{"formula": "BaPbMgBr6", "sg": "P-31c", "xc": "r2SCAN+rVV10", "calculated bandgap energy [eV]": 4.23}
{"formula": "Tl3YBi2S6", "sg": "C2/m", "xc": "r2SCAN+rVV10", "calculated bandgap energy [eV]": 1.19}
{"formula": "Cu1 In1 Ir1 Mg1", "sg": "No. 216", "xc": "r²SCAN", "calculated bandgap energy [eV]": 0.00}
{"formula": "Br8 Co2 Tl3", "sg": "No. 2", "xc": "r2SCAN+U+rVV10", "calculated bandgap energy [eV]": 0.00}
{"formula": "GeBr2F10", "sg": "P21/c", "xc": "HSE06", "calculated bandgap energy [eV]": 4.93}
{"formula": "Al8 Sc1 V4", "sg": "No. 139", "xc": "r²SCAN", "calculated bandgap energy [eV]": 0.00}
{"formula": "Cr3Al9Si", "sg": "P63/mmc", "xc": "r²SCAN", "calculated bandgap energy [eV]": 0.00}
{"formula": "Ac1 O6 Rb3 Sb2", "sg": "No. 164", "xc": "HSE06", "calculated bandgap energy [eV]": 4.04}
{"formula": "Ti1 V1 Zn1", "sg": "No. 11", "xc": "r²SCAN", "calculated bandgap energy [eV]": 0.00}
{"formula": "C₁₅H₁₈N₂O₂S", "sg": "No. 2", "xc": "r2SCAN+rVV10", "calculated bandgap energy [eV]": 3.16}
{"formula": "Ba1 Cu2 Ge2", "sg": "No. 139", "xc": "r²SCAN", "calculated bandgap energy [eV]": 0.00}
{"formula": "Na₃Cm₂(BO₃)₃", "sg": "No. 38", "xc": "HSE06", "calculated bandgap energy [eV]": 4.82}